Simulation summary

Compound	Case	Functional	Remark	Reaction energy of ligand uptake [eV]
amorphous Al2O3 (7.2 F nm⁻²)	reaction AlH2* + F* + H2(g) → AlH3* + HF(g) at a top Al atom (originally bonded to 2 O and 2 F), 1.11 nm² surface cell	HSE06-D3(BJ)//r2SCAN+rVV10	not checked against measurements; a state may be metastable; one patch of a glass that a learned potential made; the surface is metastable, as it has a lower form	2.34
α-AlF3(01-12) with one extra AlF3 formula unit	reaction Al(C2H5)* + F* + Zn(C2H5)2(g) → Al(C2H5)2* + ZnF(C2H5)(g) at the added Al atom (originally bonded to 5 F), 1.92 nm² surface cell	ωB97M-V//r2SCAN+rVV10	not checked against measurements; a state may be metastable	1.09